First-principles data

With PBE, we obtain for RuCsGe (#129) an atomic volume of 39 Å³/atom.
Calculations on WN2 (P-6m2) with HSE06 yield a calculated E<sub>g</sub> of 1.7 eV.
With r2SCAN, we obtain for Th<sub>16</sub>As<sub>2</sub>O<sub>29</sub> (#121) (no spin) a calculated E<sub>g</sub> of 2.8 eV.
Calculations on Y2Pt2O7 (Fd-3m) (ion: Cu, by: interstitial, directions: 1) with r²SCAN (on a learned potential's structures, which DFT didn't relax again where its forces were small, with any size correction from that potential's own relaxations) yield a diffusion barrier for interstitial Cu of 2.15 eV.